DFT results

With r²SCAN shifted to the HSE06 gap with spin–orbit coupling, we obtain for monoclinic Na₂BiScO₄ (space group P2/m, monoclinic) a long-wavelength refractive index of 2.15, an electronic contribution to the dielectric constant of 4.64, an index of refraction at 589 nm of 2.26, a Δn (long-wavelength limit) of 0.225, a double refraction for 589 nm light of 0.249 and a νd of 13.
Calculations on orthorhombic TlAuS (space group Pmma, orthorhombic) with r²SCAN+rVV10 shifted to the HSE06 gap yield a long-wavelength refractive index of 3.25, an electronic contribution to the dielectric constant of 10.6, an index of refraction at 589 nm of 3.93, a Δn (long-wavelength limit) of 0.131, a double refraction for 589 nm light of 0.487 and an E_onset (direct absorption, α = 1/μm) of 1.26 eV.
With r²SCAN+rVV10 shifted to the HSE06 gap, we obtain for SnTeSe (space group C2/m) a long-wavelength refractive index of 3.82, an electronic contribution to the dielectric constant of 14.6, an index of refraction at 589 nm of 3.83, a Δn (long-wavelength limit) of 0.360, a double refraction for 589 nm light of 0.689 and an E_onset (direct absorption, α = 1/μm) of 0.71 eV.
With r²SCAN+rVV10 shifted to the HSE06 gap, we obtain for monoclinic Mg₃Te₂Se (space group Cc, monoclinic) a long-wavelength refractive index of 2.23, an electronic contribution to the dielectric constant of 4.97, an index of refraction at 589 nm of 2.35, a Δn (long-wavelength limit) of 0.002, a double refraction for 589 nm light of 0.001 and a νd of 14.
Calculations on Cu2SnF8 (space group C2/m) with r²SCAN shifted to the HSE06 gap yield a long-wavelength refractive index of 1.52, an electronic contribution to the dielectric constant of 2.30, an index of refraction at 589 nm of 1.53, a Δn (long-wavelength limit) of 0.034, a double refraction for 589 nm light of 0.029 and a νd of 46.
Calculations on orthorhombic KCuThSe₂S (space group Cmcm, orthorhombic) with r²SCAN+rVV10 shifted to the HSE06 gap yield a long-wavelength refractive index of 2.43, an electronic contribution to the dielectric constant of 5.89, an index of refraction at 589 nm of 2.60, a Δn (long-wavelength limit) of 0.190, a double refraction for 589 nm light of 0.239 and an E_onset (direct absorption, α = 1/μm) of 2.95 eV.
With r²SCAN+rVV10 shifted to the HSE06 gap, we obtain for Na5Br4Cl (space group Immm) a long-wavelength refractive index of 1.67, an electronic contribution to the dielectric constant of 2.80, an index of refraction at 589 nm of 1.70, a Δn (long-wavelength limit) of 0.001, a double refraction for 589 nm light of 0.001 and a νd of 39.
Calculations on rhombohedral LiDySe₂ (space group R3̄m, rhombohedral) with r²SCAN shifted to the HSE06 gap yield a long-wavelength refractive index of 2.46, an electronic contribution to the dielectric constant of 6.04, an index of refraction at 589 nm of 2.62, a Δn (long-wavelength limit) of 0.106, a double refraction for 589 nm light of 0.144 and an E_onset (direct absorption, α = 1/μm) of 3.59 eV.